Relaxed structures from a DFT study of the gas-phase abstraction Cu(Me-amd) + O → Cu(CH3NC(CH2)NCH3) + OH; Me-amd: N,N'-dimethylacetamidinate

They can include metastable forms and fragments. Learned potentials proposed many of the starting structures.

The products' complex (4 C, 1 Cu, 9 H, 2 N and 1 O atoms, triplet), relaxed in ωB97X-D3(BJ):
17
pbc="F F F"
Cu -0.043 0.738 1.725
C -0.303 -2.306 0.709
H -0.334 -2.648 1.753
H 0.406 -2.961 0.172
H -1.309 -2.461 0.274
N 0.117 -0.926 0.682
C 0.261 -0.215 -0.442
C 0.19 -0.755 -1.775
H 0.316 -0.108 -2.645
H -1.29 1.577 3.575
H 0.024 -1.821 -1.936
N 0.459 1.074 -0.144
C 0.462 2.129 -1.129
H 0.636 3.089 -0.623
H 1.274 1.999 -1.867
H -0.493 2.21 -1.681
O -0.374 1.386 3.352

The reactants' complex (4 C, 1 Cu, 9 H, 2 N and 1 O atoms, triplet), relaxed in ωB97X-D3(BJ):
17
pbc="F F F"
Cu 0.597 1.113 1.889
C -1.081 -1.639 1.471
H -1.161 -1.707 2.565
H -0.595 -2.568 1.119
H -2.11 -1.615 1.067
N -0.325 -0.457 1.132
C -0.029 -0.065 -0.098
C -0.414 -0.778 -1.363
H -1.039 -0.119 -1.986
H -0.967 -1.704 -1.163
H 0.488 -1.019 -1.946
N 0.667 1.064 -0.077
C 1.136 1.742 -1.26
H 1.669 2.657 -0.965
H 1.841 1.126 -1.849
H 0.311 2.044 -1.931
O 1.012 1.923 3.394
